DFT results

With r²SCAN+rVV10 on r²SCAN geometries, we obtain for cleavage along a (100) plane doped with Se at Mo sites in Mo (Im-3m, #229) (1 Se per 4 primitive in-plane unit cells (planar density 2.52 × 10¹⁴ cm⁻²), electrically neutral cell, fracture plane between layers initially 1.58 Å apart) (remark: the same calculation in r2SCAN missed its lab check; r2SCAN probably overstates the clean faces' magnetism) a change in the relaxed work of separation per Se atom (its segregation energy from the crystal to the new surface, negative if it embrittles) of -3.25 eV and a relative change in the relaxed work of separation (from the pure crystal's) of -17.5 %.